At the RPBE level, the L10 TiAl(101) / 7.2 Cl atoms per nm² / L10 TiAl(101) junction (stack given from the bottom upwards, close-packed rows parallel, two leads in alignment) (remark: the same calculation in r2SCAN missed its lab check; an idealized interface; the parted faces rebuild; a lower structure may exist) shows a work of separation W_sep at the weakest plane of 0.46 J/m^2.